Computed values

Task: estimate the LDA result for silver-site indium in Ag$_{2}$Mo$_{5}$ (space group No. 139) (1-in-10 replacement) (remark: doubtful: it includes the strain energy of another functional's geometry).
Answer: ΔE$_{sub}$ -0.66 eV

Q: What does PBEsol give for aluminum-site iron in normal spinel magnesium aluminum oxide (1-in-16 replacement)?
A: The ΔE$_{sub}$ is 5.29 eV.

Q: What does rev-vdW-DF2 give for tungsten-site lithium in 2H-tungsten disulphide (1-in-8 replacement) (remark: doubtful)?
A: The ΔE$_{sub}$ is 3.90 eV.

Task: estimate the MACE-MPA-0 (machine-learned potential) result for gold-site silver in AuLa$_{2}$ (space group No. 62) (1-in-8 replacement).
Answer: ΔE$_{sub}$ 1.19 eV

Q: What does PBEsol give for nickel-site copper (4-fold site) in Ga$_{4}$IrNi$_{3}$Y$_{2}$ (space group No. 21) (1-in-9 replacement)?
A: The ΔE$_{sub}$ is 0.39 eV.

Task: estimate the r2SCAN result for hafnium-site tungsten in ordered Hf$_{0.2}$Ti$_{0.8}$C (space group No. 166) (1-in-4 replacement).
Answer: ΔE$_{sub}$ 1.32 eV

Task: estimate the r2SCAN result for Ag substituting for Sn in Ni3Sn (space group P63/mmc) (1 in 6).
Answer: ΔE$_{sub}$ 1.70 eV

Task: estimate the PBEsol result for iridium-site iron in Ir$_{4}$Mg$_{3}$Ta (space group No. 123) (1-in-16 replacement).
Answer: ΔE$_{sub}$ 1.60 eV

Task: estimate the PET-OMAD-S (machine-learned potential) result for lanthanum-site potassium (next to 3 As and 3 Se) in As$_{4}$La$_{8}$PSe$_{3}$ (space group No. 166) (1-in-16 replacement).
Answer: ΔE$_{sub}$ 1.37 eV

Q: What does LDA give for selenium-site tellurium (next to 2 Pb and 3 Sn) in PbSSeSn (space group No. 8) (1-in-6 replacement) (remark: doubtful: it includes the strain energy of another functional's geometry)?
A: The ΔE$_{sub}$ is 0.55 eV.

Task: estimate the PET-MAD-S 1.6 (machine-learned potential) result for selenium-site chlorine (site 2 of 3) in ordered GeS$_{0.25}$Se$_{0.75}$ (space group No. 7) (1-in-12 replacement) (remark: doubtful: it includes the strain energy of another functional's geometry).
Answer: ΔE$_{sub}$ -0.04 eV

Q: What does r2SCAN give for barium-site strontium in Ba$_{2}$Ga$_{3}$Pt$_{4}$Sb (space group No. 21) (1-in-6 replacement)?
A: The ΔE$_{sub}$ is -0.11 eV.